| Crystal | Symmetry | System | Method | Remark | Result |
|---|---|---|---|---|---|
| polar o-HfO₂ co-doped on the cation sublattice with Lu (3.12%) and Nb (3.12%) | - | stress-free, one quasi-random Hf30LuNbO64 cell, single domain, axis 1 the long one and 3 along the polarization as counted from fluorite | LDA | not checked against measurements | d33 piezoelectric coefficient -2.5 pm/V; d31 piezoelectric coefficient -1.6 pm/V; d32 piezoelectric coefficient -1.8 pm/V; d15 piezoelectric coefficient -1.7 pm/V; d24 piezoelectric coefficient 7.7 pm/V; d33,f (clamped film, along c) -3.67 pm/V |
| AuAl2 | Fm-3m | Al on Au's site | PBEsol + dilute-defect thermodynamics | not checked against measurements | low-T effective defect formation energy, E_f^eff, for the on-stoichiometry crystal 1.27 eV |
| clean Rh(111) | - | Cl atom (in Cl5W; bonded to W, and to Rh of the surface; one of 3 alike) of reacted WCl6 (split into Cl5W (on Rh) and Cl (on Rh)), coverage 1.01 per nm² | PBEsol ΔSCF on r2SCAN+rVV10 geometries | not checked against measurements; other products may be lower | BE(Cl 2p3/2) + Φ(adsorbate-free surface) − BE(Cl 2p3/2, Cl bonded to W in WCl₆ gas) -1.75 eV |
| 2H-MoSe₂ | - | B_Mo, in the growth that favours it most, with chemical potentials relative to the elements of -0.44 eV for B and -2.2 eV for Mo | r2SCAN+rVV10 with HSE06 band edges | a lower state may be missing; not checked against measurements | energy of formation for net charge 0 with the electron chemical potential at the VBM 3.19 eV; energy of formation for net charge -1 with the electron chemical potential at the VBM 3.80 eV; midgap formation energy 3.11 eV |
| atomic Cl adsorbate on Si(111) capped with one H per top Si atom | - | coverage 0.87 per nm² | r2SCAN+rVV10 | a bond of the surface opens | minimum Cl-Si distance between adsorbate Cl and surface Si 2.12 Å |
| amorphous InGaZnO4 of low density (4.75 g/cm³) | - | O atom (neighbours Ga at 1.85 Å (which has 5 O), Zn at 1.88 Å (4 O), In at 2.09 Å (5 O); 2.77 Å from the defect) at an O vacancy holding one H (charge -1; as H on metal; the missing O was bonded to 2 In and 1 Ga; nearest metals Ga at 1.9 Å, In at 2.0 Å, In at 2.2 Å, Zn at 3.3 Å and Zn at 3.4 Å) | HSE06 on r2SCAN geometries | such values missed their lab check; a learned potential made the glass; the structure isn't a minimum in HSE06; metals trap two of the electrons, and in HSE06 such forms are almost never as stable as charge +1 | ¹⁷O NMR quadrupolar coupling parameter C_Q 5.18 MHz; EFG asymmetry parameter η 0.64 |
| thermal Ru ALD on Ru(0001) using (ethylbenzene)(1,3-butadiene)Ru(0) and O₂ | - | doses: 10 Pa for 2 s then 100 Pa for 10 s, with 5 s purges, PhEt: ethylbenzene | a mean-field microkinetic model on r2SCAN+rVV10//rev-vdW-DF2 (worse than guessing on published processes) | this model missed its lab check; the precursor already loosens a ligand as it lands; the model has no sink for the precursor's carbon, so any that stays limits growth; no sign that the precursor is stable | upper bound of the ALD temperature window, 50–400 °C scan 400 °C |
| dissociation of adsorbed SiCl₃OC(CH₃)(CHC(CH₃)(O)) into adsorbed SiCl₂OC(CH₃)(CHC(CH₃)(O)) and an adsorbed Cl atom on the Si-terminated (111) surface of NiSi₂ | - | - | rev-vdW-DF2 | - | length of the breaking Si-Cl bond in the transition state 2.32 Å; magnitude of the TS imaginary frequency with the slab atoms held fixed 114 cm-1; q_Bader(ads) at the TS -1.60 e; ZPE correction to the forward barrier -0.05 eV |
| amorphous Ga-Zn oxide (Ga:Zn = 5:1) | - | O atom (of a hydroxyl; neighbours Ga at 1.86 Å (which has 4 O), Ga at 1.90 Å (5 O); H at 0.983 Å; 0.98 Å from the defect) at interstitial H (charge +1; as a hydroxyl; nearest metals Ga at 2.4 Å, Ga at 2.6 Å, Ga at 2.6 Å, Ga at 2.8 Å and Ga at 3.4 Å) | HSE06 ΔSCF on r2SCAN geometries | a learned potential made the glass; includes a lasting rearrangement of the glass; without the cell's charged background, about 0.2 eV higher per unit of positive charge | ΔBE(O 1s) relative to the O mean in the defect-free film 1.36 eV |
| h-BN | P6₃/mmc | Tiᵢ | r2SCAN+rVV10 with HSE06 band edges | a lower state may be missing | highest thermodynamically stable charge state 2 e; q_min (lowest stable charge state) -1 e |
| elementary step H₂* → 2 H* on CoSi₂(110) with mixed Co/Si termination | - | - | r2SCAN+rVV10//rev-vdW-DF2 | the same calculation in rev-vdW-DF2 missed its lab check | activation energy (E_a) relative to the adsorbed reactant state 0.20 eV; E_TS relative to the gas-phase reactant -0.33 eV |
| clean Mo(110) | - | surface Mo atom (bonded to 10 Mo, and to C of the adsorbate; level with the adsorbate-free surface's top heavy atom; one of 2 alike) beside intact adsorbed PhSH, coverage 0.89 per nm² | RPBE ΔSCF on r2SCAN+rVV10 geometries | its lab check passed, but had no case like this; at best metastable, as a reacted form is lower | Mo 3d5/2 core-level binding energy relative to E_F (calibrated against one experimental peak) 227.69 eV; XPS chemical shift of Mo 3d5/2 from the substrate component -0.20 eV |
| OH-covered am-Al₂O₃ in a rearranged geometry, with 0.9 × 10¹⁴ OH/cm² replaced by Cl | - | 1.11 nm² cell | r2SCAN+rVV10 | one patch of a glass that a learned potential made | E_VBM − E_vac for the upper half of the slab -6.19 eV; lowest unoccupied state in the upper half of the slab, referenced to the vacuum level -1.94 eV |
| amorphous Ga-Zn oxide (Ga:Zn = 1:1) | - | O vacancy (charge +1; the missing O was bonded to 2 Ga and 2 Zn; nearest metals Ga at 1.7 Å, Zn at 2.0 Å, Ga at 2.5 Å, Zn at 2.7 Å and Zn at 2.9 Å) | LAK on r2SCAN geometries | not checked against measurements; a learned potential made the glass; this form is never the stable one in HSE06 | rms EPR linewidth ΔB_rms (whole pattern, In, Ga and H hyperfine structure) 77.0 mT; standard deviation of the full EPR spectrum due to In, Ga and H hyperfine splittings excluding the largest-contributing nucleus 4.7 mT; spin-density participation ratio normalised to a cell of about 160 atoms 0.043 |
| orthorhombic GeSe | - | C_Se | HSE06 | a further charge may be stable | highest thermodynamically stable charge state 0.00 e; q_min (lowest stable charge state) -2 e |
| M-phase (P21/c) HfO₂ (1̄11) film with 6 layers of metal ions and vacuum on both sides | - | bare, doped with 1 Ta for Hf and 1 N for O per 44 Å² cell, dopants in the second cation layer | PBEsol on r2SCAN+rVV10 geometries | the same calculation in r2SCAN+rVV10 missed its lab check | segregation energy from the film's middle (negative if favorable) -0.214 eV per Ta |
| a shorted capacitor of tetragonal (P4mm) BaTiO3 (001) between RuO2-ended SrRuO3(001) electrodes | - | 17 cation planes thick, ending in BaO, cubic perovskite SrRuO3 strained to fit the film, abrupt single-domain model, with Pb in place of all the outermost cations at its top interface, polarized away from the top interface, planes counted from the interface that the polarization points away from | r2SCAN+rVV10 | not checked against measurements | out-of-plane polar displacement of cations relative to anions in cation layer 1 0.11 Å; out-of-plane polar displacement of cations relative to anions in cation layer 2 0.07 Å; out-of-plane polar displacement of cations relative to anions in cation layer 3 0.10 Å; out-of-plane polar displacement of cations relative to anions in cation layer 4 0.10 Å; out-of-plane polar displacement of cations relative to anions in cation layer 5 0.08 Å; out-of-plane polar displacement of cations relative to anions in cation layer 6 0.10 Å |
| a free-standing (100) film of 8 cation layers cut from brookite (Pbca) TiO2 | - | indexed on a 9.2 × 5.4 × 5.1 Å cell, bare | r2SCAN+rVV10 | not checked against measurements | mean nearest-neighbor cation–anion distance in cation layer 1 from the surface (two-face average) 1.852 Å; mean nearest-neighbor cation–anion distance in cation layer 2 from the surface (two-face average) 1.940 Å; mean nearest-neighbor cation–anion distance in cation layer 3 from the surface (two-face average) 1.943 Å; mean nearest-neighbor cation–anion distance in cation layer 4 from the surface (two-face average) 1.943 Å |
| reaction Mg(CF₃)₂(g) → Mg(CF₃)(g) + CF₃(g) | - | - | r2SCAN-D4//ωB97X-D3(BJ) | not checked against measurements | ΔE_diss(0 K) 2.45 eV |
| gas-phase EI fragmentation Co(OAc)₂ + e⁻ → [OAc]⁺ (rearrangement ion) + Co(OAc) + 2e⁻ | - | - | r2SCAN-D4//ωB97X-D3(BJ) | not checked against measurements | 0 K thermochemical threshold energy 12.61 eV |
| the gas-phase dissociation Hf(OMe)4(PH3)⁺ (rearranged) → Hf(OMe)3(PH3)⁺ + OCH3 | - | - | ωB97M-V//ωB97X-D3(BJ) | not checked against measurements | dissociation energy (T = 0 K) 1.85 eV |
| amorphous indium gallium zinc oxide with an atomic ratio of In:Ga:Zn = 1:3:2 | - | O atom (bonded to 3 Ga; 3.65 Å from the defect) at an O vacancy holding one H (charge -1; as H on metal; the missing O was bonded to 1 In and 2 Ga; nearest metals Ga at 1.5 Å, Ga at 1.7 Å, In at 2.7 Å, Zn at 3.1 Å and In at 3.5 Å) | r2SCAN | not checked against measurements; a learned potential made the glass; metals trap two of the electrons, and in HSE06 such forms are almost never as stable as charge +1; without the cell's charged background, about 0.2 eV higher per unit of positive charge; with the core hole its sign may differ | O 1s XPS binding energy shift (initial-state approximation) referenced to the mean of all O sites in the defect-free film 0.14 eV; defect-induced initial-state shift in the O 1s binding energy of the same atom -0.19 eV |
| vanadium–copper neutral-atom pair in isolation | - | lowest electronic state found, relative to the separate atoms | scalar-relativistic PBE0 | not checked against measurements | interaction energy at a separation of 1.8 Å 0.796 eV; interaction energy at a separation of 2 Å -0.735 eV |
| arsenic–hafnium neutral-atom pair in isolation | - | lowest electronic state found, spin-unrestricted | scalar-relativistic Hartree-Fock | unlike r2SCAN's | excess of α over β electrons at an interatomic distance of 1.3 Å 3; excess of α over β electrons at an interatomic distance of 1.4 Å 3; excess of α over β electrons at an interatomic distance of 1.5 Å 3 |
| gas-phase ligand exchange Ir(acac)(CO)2 + AlH(CH3)2 → IrH(CO)2 + Al(acac)(CH3)2 | - | acac: acetylacetonate | PW6B95-D3(BJ)//ωB97X-D3(BJ) | not checked against measurements | H(products) − H(reactants) at 298 K -78.1 kJ/mol |
| amorphous indium gallium zinc oxide with an atomic ratio of In:Ga:Zn = 1:2:1 | - | Zn atom (bonded to 5 O; to 4 O without the defect; 3.62 Å from the defect) at an O vacancy holding one H (charge +1; as H on metal; the missing O was bonded to 1 In, 1 Ga and 1 Zn; nearest metals Ga at 1.8 Å, In at 2.1 Å, Zn at 2.5 Å, Ga at 2.8 Å and Zn at 3.4 Å) | HSE06 on r2SCAN geometries | such values missed their lab check; a learned potential made the glass | C_Q (e²qQ/h) of ⁶⁷Zn -12.3 MHz |
| aqueous conversion of [Pb(H2O)6]²⁺ (pentagonal pyramidal, singlet) to [Pb(H2O)7]²⁺ (pentagonal bipyramidal, singlet) | - | balanced by liquid water | ωB97M-V/SMD//B3LYP-D4 with 12 explicit outer waters and a learned potential's vibrations | not checked against measurements; unsure by about 10 kJ/mol | standard Gibbs energy change (ΔG°, 25 °C) 9.0 kJ/mol |
| free-standing (01-11) film of 6 cation layers cut from hexagonal (P-3m1) La2O3 | - | indexed on a 3.9 × 3.9 × 6.1 Å cell, 2×1 cell, with 3 H2O taken up on each face per 55 Å² cell | r2SCAN+rVV10 | not checked against measurements; sensitive to the arrangement of H; the k-mesh can miss a band edge | energy from the valence band maximum to the vacuum level (average of both surfaces) 5.47 eV; χ (mean of both faces) 1.23 eV; calculated band gap (counting any surface states) 4.2 eV |
| the third intermediate in the aqueous cleavage of the Si-O bond of SiF2-O in the ring SiF2O(SiH2O)3 (a cluster model of SiO2) by HF2⁻ | - | 3 further explicit waters, etchant at 1 mol/L, associative path; at this point: adduct | ωB97M-V/SMD//B3LYP-D4 | - | Si-O Wiberg bond order (bond to the leaving group) 0.35; IAO atomic charge at the Si centre 1.97 e; charge of the departing O atom in the intrinsic atomic orbital basis -0.85 e |
| 4H-SiC | P6₃mc | Ti_C, on the 2b site with 4 Si neighbours at a mean 1.88 Å | r2SCAN | this charge state isn't settled | QTAIM charge of the Ti atom with the defect in the 0 charge state 0.97 e |
| clean TiN (100) facet | - | reaction Mo(cht)(CO)3 → Mo(cht)(CO)2* + CO* (Mo(cht)(CO)3 = tricarbonyl(cycloheptatriene)molybdenum) at a full inhibitor layer of butylphosphonic acid (bound by BuPO3H2 → PC4H10O3* + ½ H2; 5.6 per nm²), less one molecule per cell,, 1.78 nm² cell, gas at 10 Pa | transition-state theory on optB88-vdW//r2SCAN+rVV10 | not checked against measurements; a surface atom is drawn up, over an unknown barrier; from a constrained structure, not a true saddle; its electronic state is in doubt; with estimated vibrations | base-10 logarithm of the unimolecular rate constant from the adsorbed state in s⁻¹ at 250 °C -70.3 |
| Ru_W point defect in suspended monolayer 2H-WSe₂ | - | - | dielectric-dependent range-separated hybrid r2SCAN | such values missed their lab check | (+1/0) level relative to the valence band maximum 0.95 eV; donor ionization energy (+1/0) 1.63 eV; (+1/0) charge transition level relative to the vacuum level -4.82 eV; acceptor ionization energy (0/-1) 2.09 eV; (0/-1) level's depth below the conduction band minimum 0.49 eV; (0/-1) charge transition level relative to the vacuum level -3.68 eV |